| Crystal | Space group | System | Method | Result |
|---|---|---|---|---|
| tetragonal Cs2GeBrI5 | I4mm, #107 | on the lattice of Cs2SnBrI5 | DFT (LDA) | density of states at the Fermi level 0.235 states/eV per atom |
| tetragonal La2IrCuSb4 | P-4m2, #115 | - | revPBE | average DOS within approximately ±0.2 eV of the Fermi level 0.639 states/eV per atom |
| tetragonal Ca2ZnN2 | I4/mmm, #139 | +0.8% biaxial strain in the (001) plane | DFT (PBEsol) | effective mass of electrons 1.26 m_0 |
| TaNSe | P21/c | - | DFT (PBEsol) | theoretical E_g 0.00 eV |